Calculated properties

compound & space group & functional & result \\
\hline
Al3AsSb2 & P-3m1 & HSE06 hybrid DFT & electronic DOS in a window of about ±0.2 eV centered on the Fermi energy 0.334 states/eV per atom \\
Al3AsInN3 & Pm & GGA-PBEsol & electronic DOS in a window of about ±0.2 eV centered on the Fermi energy 0.079 states/eV per atom; polycrystalline shear modulus in the Voigt-Reuss-Hill approximation 59.14 GPa; E_VRH 154.4 GPa; νH 0.305; empirical-model Hv 8.929 GPa; aggregate compressional wave velocity VP 6.778 km s⁻¹ \\